Computed values

When trigonal Ge3S2Te (P-3m1) is calculated with MN12-SX, the calculated band gap is 1.22 eV.